1T-HfS2, H substituting for S, chemical potentials referenced to the elemental phases by rev-vdW-DF2 with HSE06 band edges (remark: not checked against measurements) => E_form (EF at midgap) 2.09 eV, thermodynamically stable charge state at EF = E_VBM + Eg/2 1 e
reaction Ru(C2H5)Cp(CO)2* → Ru(C2H5)(CO)2* + (Cp)* on Ru(10-15) by harmonic transition-state theory on rev-vdW-DF2 (remark: this method missed its lab check on barriers; an earlier saddle may be higher; only an estimate, as no saddle converged) => log10(k1/s⁻¹), forward step, T = 200 °C 6.4, log10(k1/s⁻¹), forward step, T = 300 °C 7.7, log10(k1/s⁻¹), forward step, T = 400 °C 8.6, log₁₀(k_−1/s⁻¹), reverse step, per site with θ = 1 for each reacting adsorbate, T = 300 °C -11.0, log10 of the reactive sticking probability at 300 °C 0.0
Y2RhSi3 (P6_3/mmc, No. 194), relaxed using the r2SCAN functional by LAK + Boltzmann transport with a constant mean free path (remark: the same calculation in r2SCAN missed its lab check) => low-field ordinary Hall constant at 295 K for a field applied along the a direction (positive if hole-like) 2.56 ×10⁻¹⁰ m³/C, ordinary Hall coefficient R0 in the low-field limit (T = 295 K, H ∥ c, negative for electrons) 20.2 ×10⁻¹⁰ m³/C, directionally averaged low-field Hall coefficient R0 at T = 295 K 8.44 ×10⁻¹⁰ m³/C
MnH(CO) → MnH + CO (gas phase) by PBE0-D3(BJ)//ωB97X-D3(BJ) (remark: not checked against measurements; a ground state's spin is unsure) => bond dissociation energy at 0 K 0.87 eV
the reaction SiH2SiH2* → 2 SiH2* on Si-terminated IrSi(011) (axes b < a < c) by rev-vdW-DF2 (remark: not checked against measurements; an adsorbate has partly split; a pose with a barely broken bond is lower) => ΔE of reaction with adsorbates at infinite separation -0.88 eV
HfAu3 (Pmmn), r2SCAN structure, axes a < c < b by LAK + Boltzmann transport with a constant mean free path (remark: the same calculation in r2SCAN missed its lab check; so anisotropic that a polycrystal's value can lie far from the mean) => 1/(e·abs(mean RH)) at 295 K 26.4 ×10²² cm⁻³, Hall-effect mobility at 295 K per nm of carrier mean free path 0.168 cm²/Vs
wurtzite AlN with Hf on 6.25% of the cation sites and compensating vacancies on 2.08% of the cation sites, (0001) film at 0% biaxial strain, one quasi-random Al44Hf3N48 cell by r2SCAN+rVV10 => mean qB(Al) 2.50 e, mean qB(Hf) 2.34 e, mean qB(N) -2.44 e
aqueous [Fe(CH2O2)(OH)(H2O)4]²⁺, octahedral, sextet, ligand bound by 1 carboxyl O, protonated at carboxyl O; ligand, in any protonation state: formate by ωB97M-V/SMD//B3LYP-D4 with no outer waters => Wiberg bond order between iron and the coordinated carboxyl oxygen 0.24, Fe–OH Wiberg bond index 0.58, lowest Wiberg index between iron and an aqua ligand 0.18, greatest Fe–Ow Wiberg index among the water ligands 0.23
anatase TiO2 with 1 Si for Ti in 8 formula units, (001) film at -2% biaxial strain, space group P-42m, the ideal anatase cell's axes a ≤ b by r2SCAN+rVV10 (remark: not checked against measurements; its symmetry isn't settled; includes local shifts around the defects) => polarization estimated from nominal ionic charges 0.0 μC/cm2
W(110) (clean surface), reaction [C2H3O2]* + Mo(NMe2)4 → NMe2* + [C2H3O2]Mo(NMe2)3* (Mo(NMe2)4 = tetrakis(dimethylamido)molybdenum) at a full inhibitor layer of acetic acid (bound by AcOH → C2H3O2* + ½ H2; 7.4 per nm²), cell footprint 1.48 nm² by rev-vdW-DF2//r2SCAN+rVV10 (remark: not checked against measurements; from a constrained structure, not a true saddle) => apparent activation energy relative to the separated reactants 8.04 eV, activation barrier from the adsorbed state 8.51 eV
diamond-cubic Ge (Fd-3m), Ar migration by the interstitial mechanism, path: the lowest for long-range travel, charge 0 by PBEsol (remark: the same calculation in r2SCAN missed its lab check) => lowest principal value of the migration dipole tensor, P_saddle − ⟨P_ground⟩ with the ground state averaged over its orientations (positive when it dilates the lattice) -10.8 eV, middle principal value of the elastic dipole difference between the transition state and the orientational average of the ground state, positive for expansion 7.2 eV, largest principal value of the saddle-point elastic dipole tensor relative to the orientationally averaged ground-state dipole tensor (positive for lattice expansion) 7.2 eV
H3PO4-aided aqueous reaction of water with the SiO2 model cluster Si(OH)F2-OSi(OH)3 that breaks the Si–O bond, 3 additional explicit water molecules, 1 M etchant, associative mechanism by ωB97M-V/C-PCM//B3LYP-D4 (remark: this method missed its lab check; the change with temperature is unreliable) => log10 of the Eyring rate constant per bond (s⁻¹) at 80 °C and 1 M etchant 1.0, log10 of the Eyring rate constant per bond (s⁻¹) at 160 °C and 1 M etchant 0.9
TiC (Fm-3m), Ru migration by the vacancy mechanism, on Ti's site, paired with a vacancy of Ti by r²SCAN (remark: this method missed its lab check; an upper bound; a lower path may be missing) => diffusion activation energy at constant vacancy concentration 4.50 eV
dipolar dissociation (DD) channel e⁻ + CFBr2I → F⁻ + [CBr2I]⁺ + e⁻ (gas phase) by r2SCAN-D4//ωB97X-D3(BJ) (remark: not checked against measurements) => thermodynamic threshold (T = 0 K) 8.62 eV
Ir2Al9 (P2_1/c, No. 14), r2SCAN-relaxed structure, a < b < c by r2SCAN with spin–orbit coupling => resistivity × mean free path (constant MFP, based on direction-averaged conductivity) 30.8 ×10⁻¹⁶ Ω m²
α-Al2O3 (R-3c), K on Al's site by HSE06 => free-to-bound emission linewidth at room temperature (electron capture in charge state -1) 0.90 eV
Mg-substituted wurtzite ZnO (4.17% cation-site substitution), unstressed single-domain crystal, disorder represented by a single Zn46Mg2O48 quasirandom cell by r2SCAN+rVV10 (remark: not checked against measurements) => C11 211 GPa, C12 133 GPa, C13 117 GPa, C33 220 GPa, C44 37 GPa
ferroelectric orthorhombic ZrO2, Al substituting for Zr by DD-RSH-CAM (remark: this method missed its lab check) => most positive stable charge state 1 e, q_min (lowest stable charge state) -1 e
amorphous Si3N4 with 4.3 NH2 and 4.3 NH per nm², reaction [C2H3O2]* + Ru(EtCp)2 → EtCp* + [C2H3O2]Ru(EtCp) (Ru(EtCp)2 = bis(ethylcyclopentadienyl)ruthenium) at a full inhibitor layer of acetic acid (bound by AcOH + NH2* → C2H3O2* + NH3; 4.3 per nm²), 1.16 nm² cell, gas at 10 Pa by transition-state theory on ωB97M-V//r2SCAN+rVV10 (remark: not checked against measurements; from a constrained structure, not a true saddle; its edge-sharing tetrahedra may be unusually reactive; one patch of a glass that a learned potential made; the final products' energy is unknown; the slab has a lower form; with estimated vibrations) => log10 of net reaction events per site per second at 150 °C, disregarding competing reactions -61.4, log10 of net reaction events per site per second at 250 °C, disregarding competing reactions -49.9, log10 of net reaction events per site per second at 350 °C, disregarding competing reactions -42.1
free pair of neutral neon and scandium atoms, lowest electronic state found, relative to the separated-atom limit by scalar-relativistic CCSD(T) (remark: not checked against measurements) => interaction potential at an internuclear distance of 0.4 Å 967.7 eV, interaction potential at an internuclear distance of 0.45 Å 712.6 eV, interaction potential at an internuclear distance of 0.5 Å 519.7 eV, interaction potential at an internuclear distance of 0.6 Å 285.3 eV, interaction potential at an internuclear distance of 0.7 Å 167.9 eV, interaction potential at an internuclear distance of 0.8 Å 105.8 eV
rutile (TiO2), Co interstitial defect by HSE06 (remark: a lower state may be missing; this method missed its lab check on levels) => free-to-bound emission linewidth at room temperature (electron capture in charge state +4) 0.61 eV
underdense amorphous InGaZnO4 of density 5.53 g/cm³, In atom (bonded to 6 O; 2.62 Å from the defect) at interstitial H (charge +1; as a hydroxyl; nearest metals In at 2.6 Å, Ga at 2.6 Å, In at 3.0 Å, Ga at 3.0 Å and Zn at 3.5 Å) by HSE06 on r2SCAN geometries (remark: such values missed their lab check, which had only other elements; a learned potential made the glass; includes a lasting rearrangement of the glass) => C_Q(¹¹⁵In) 198 MHz
pristine (100) surface of TiN, reaction Hf(NMe2)4 → C8H23HfN4* + H* (by C-H scission, on the surface's metal atoms; Hf(NMe2)4 = tetrakis(dimethylamido)hafnium) at a full inhibitor layer of 3-hexyne (bound by hexyne → C6H9* + ½ H2; 2.8 per nm²), cell footprint 1.78 nm² by rev-vdW-DF2//r2SCAN+rVV10 (remark: not checked against measurements; from a constrained structure, not a true saddle; its electronic state is in doubt) => activation barrier from the adsorbed state 1.63 eV
amorphous Ga2O3, Ga atom (bonded to 4 O at 1.83 to 1.85 Å), defect-free, quenched sample 2 by r²SCAN (remark: such values missed their lab check; a learned potential made the glass) => C_Q (e²qQ/h) of ⁷¹Ga 12.8 MHz, quadrupolar asymmetry parameter ηQ 0.53